{"compound": "sodium ferrate(IV)", "space_group": "#15", "system": "double counting: following, kelvin: 600", "method": "PBEsol+DMFT at 600 K", "relative DMFT spectral weight of the magnetic ions at the poorer gap edge (taken as 0 for no gap or a gap set by a wide band) [%]": 44}
{"compound": "Sn3Fe5", "space_group": "#63", "experiment": "Sn3Fe5 (B8_2, P63/mmc): ordered moment = 2.1 μB (for Fe, 77 K)", "method": "DFT (PBE)", "maximum local moment m_max [μ_B]": 2.49, "magnetic polarization J [T]": 1.05, "abs(P(E_F)) [%]": 27, "energy change from FM to the most stable non-FM ordering [meV per magnetic atom]": 64}
{"compound": "NaCl-type zirconium monosulfide", "method": "DFT (PBE)", "formation energy from the elements [eV per atom]": -1.39}
{"compound": "Mg2ThBr6", "space_group": "P3m1", "method": "r2SCAN+rVV10", "calculated density [g/cm3]": 5.02, "energy above the convex hull of competing phases [meV atom⁻¹]": 6, "cohesive energy (E_coh) [eV per atom]": 3.77}